## PdNi₆CuIn₄ (Pmm2)
PET-OMat-S (machine-learned potential) results
remark: without LO-TO splitting
highest Γ-point phonon frequency: 269 1/cm

## Hf₂ZrRuN₄ (Pmmm), -1.6% biaxial strain in the (001) plane
PBE results
average volume per atom: 11 Å³ per atom

## face-centered cubic nickel, spins alternating (111) planes
LDA results
magnetic moment per atom: 0.0 μ_B/atom
measured: Ni (Fm-3m): saturation moment per atom 0.6 μB (bulk value)

## Ti₂NbN₃ (C2/m)
PET-MAD-S 1.6 (machine-learned potential) results
average volume per atom: 10 Å³ per atom

## Cd3In2GeO8 (Cm)
PBEsol results
ΔHf: -1.4 eV/atom

## ScPb₂TaO₆ (Amm2)
PBEsol results
remark: doubtful
electron band mass: 0.87 m₀

## silicon carbide (P3m1)
rev-vdW-DF2 results
density of states within about 0.2 eV of the Fermi energy: 0.261 states/eV per atom

## ordered Ga₀.₂₅Sc₀.₇₅N (Pmmm)
LDA results
computed minimum vertical band gap: 0.327 eV

## RuCoNi₂Si₈ (P4mm), +1% biaxial strain in the (001) plane
PBE results
computed energy gap: 0.0 eV

## ordered CsSrCl₁.₅Br₁.₅ (P4̄m2)
PBEsol results
average volume per atom: 38 Å³ per atom

## CrWN₂ (P6̄2m)
MACE-MPA-0 (machine-learned potential) results
average volume per atom: 9 Å³ per atom

## ordered PbS₀.₅Se₀.₅ (R3̄m)
PBE results
mass density: 7.646 g/cc
average nearest-neighbor distance: 3.037 Å
unit-cell edge length a: 4.321 Å
lattice parameter c: 21.17 Å
⟨d⟩ from the Pb site to its 6 NNs: 3.056 Å